Computed values

BaGa2Au3 (space group P-3m1) by r²SCAN+D3(BJ) (remark: doubtful: it includes the strain energy of another functional's geometry) → E_mix (ref. BaGa5 and BaAu5, both P6/mmm) -179.2 meV/atom